zinc-blende SiGe in F-43m, vacancy of Si next to interstitial F, an ordered alloy, net spin 2 μB at charge -1 and 1 μB at charge -2 by DD-r2SCAN (remark: the same atoms are lower as another defect; the spin is unsure; such values missed their lab check) → PL FWHM (0 K, hole capture, initial charge -2) 0.11 eV
monoclinic HfO2 in P2_1/c, bromine-for-oxygen substitution, O site surrounded by 3 Hf atoms averaging 2.08 Å away, m_tot(q = +3) = 0 μB, m_tot(q = +2) = 1 μB by HISS (remark: it has rearranged away from the named sites; a lower electronic state was found; one charge is never the lowest (negative U); such values missed their lab check) → free-to-bound emission linewidth at 0 K (electron capture in charge state +3) 0.73 eV
β-Si3N4, nitrogen vacancy defect paired with silicon on the nitrogen site, 3-fold Si-coordinated N site (mean distance 1.73 Å) and 3-fold Si-coordinated N site (mean distance 1.74 Å), total magnetic moment 0 μB for q = 0 and 1 μB for q = -1, metastable configuration for q = -1 by HISS (remark: one charge is never the lowest (negative U); such values missed their lab check) → free-to-bound emission linewidth at 0 K (electron capture in charge state 0) 0.53 eV, PL FWHM (0 K, hole capture, initial charge -1) 0.54 eV
4H-SiC, interstitial nickel atom, spin magnetic moments of 1 and 0 μB in charge states +1 and 0, respectively by HISS (remark: such values missed their lab check) → free-to-bound emission linewidth at 0 K (electron capture in charge state +1) 0.39 eV
C in Fd-3m, Ni on C's site, net spin 3 μB at charge -1 and 2 μB at charge -2 by DD-r2SCAN (remark: such values missed their lab check) → PL FWHM (0 K, hole capture, initial charge -2) 0.24 eV
gallium nitride (GaN), chromium-for-gallium substitution, spin magnetic moments of 3 and 4 μB in charge states 0 and -1, respectively by HISS (remark: such values missed their lab check) → PL FWHM (0 K, hole capture, initial charge -1) 0.53 eV
diamond cubic Si in Fd-3m, interstitial Os, net spin 1 μB at charge +1 and 2 μB at charge 0 by hybrid DFT (HSE06) (remark: such values missed their lab check) → free-to-bound emission linewidth at 0 K (electron capture in charge state +1) 0.05 eV, PL FWHM (0 K, hole capture, initial charge 0) 0.05 eV
monoclinic ZrO2, tellurium-for-oxygen substitution, 4-coordinate O site, mean O–Zr bond length 2.21 Å, spin-only moments 1 μB (charge +3) and 0 μB (charge +2), charge +2 in a higher-lying local minimum by hybrid DFT (HSE06) (remark: it has rearranged away from the named sites; one charge is never the lowest (negative U); the host also self-traps holes; such values missed their lab check) → PL FWHM (0 K, hole capture, initial charge +2) 0.48 eV
β-Ga2O3, gallium vacancy defect, 4-coordinate Ga site, mean Ga–O bond length 1.84 Å, spin-only moments 1 μB (charge -2) and 0 μB (charge -3), charge -2 in a higher-lying local minimum by DFT (r2SCAN) (remark: one charge is never the lowest (negative U); such values missed their lab check) → free-to-bound emission linewidth at 0 K (electron capture in charge state -2) 0.56 eV
aluminum nitride (AlN), ruthenium-for-aluminum substitution, spin magnetic moments of 1 and 0 μB in charge states +2 and +1, respectively by DFT (r2SCAN) (remark: such values missed their lab check) → free-to-bound emission linewidth at 0 K (electron capture in charge state +2) 0.51 eV
α-quartz SiO2 in P3221, vacancy of Si, net spin 0 μB at charge 0 and 1 μB at charge -1, in a metastable form at charge 0 by DFT (r2SCAN) (remark: may be a broken-symmetry spin state; one charge is never the lowest (negative U); such values missed their lab check) → free-to-bound emission linewidth at 0 K (electron capture in charge state 0) 0.52 eV, PL FWHM (0 K, hole capture, initial charge -1) 0.52 eV
α-Al2O3, osmium-for-aluminum substitution, spin magnetic moments of 2 and 1 μB in charge states +1 and 0, respectively by DFT (r2SCAN) (remark: such values missed their lab check) → free-to-bound emission linewidth at 0 K (electron capture in charge state +1) 0.71 eV, PL FWHM (0 K, hole capture, initial charge 0) 0.69 eV